Within DFT (r2SCAN), the Y 3d photoelectron line of orthorhombic Y4C5 (yttrium carbide) in Pbam, orthorhombic (reference: yttrium, in space group 194) is found to have a binding energy with respect to E_F of 155.48 eV, a core-level shift of -0.32 eV, an initial-state shift of -0.84 eV and a screening contribution to the core-level shift of 0.52 eV. Sr2Cu3O4Cl2 in I4/mmm (at 300 K) was studied in DFT (r2SCAN), where its a-axis lattice thermal conductivity equals 5.5 W m-1 K-1, its κ_lat (b axis) equals 5.5 W m-1 K-1 and its c-axis lattice thermal conductivity equals 1.3 W m-1 K-1.